Computed values

Task: estimate the r²SCAN result for MnFeB4 in Pmc21.
Answer: E_form -0.12 eV/atom

Q: What does GGA-PBEsol give for rhombohedral C4ScTaTiW in No. 160?
A: The mass density is 9.83 g/cm³, the E_hull (compound itself excluded from the hull) is 38 meV/atom and the density of states at the Fermi level is 0.27 per eV per atom.